- MgZn4S4Se (R3m), +1.5% uniaxial strain along [0001]: PBE hole conductivity effective mass (directional harmonic mean) 0.590 m_0, ΔE vs. the undeformed cell 1.498 meV atom⁻¹, uniaxial tensile stress (negative in compression) 1.566 GPa
- Sr2HfZrN4 (C2/m): vdW-DF-C09 cell volume per atom 14.2 Å³ per atom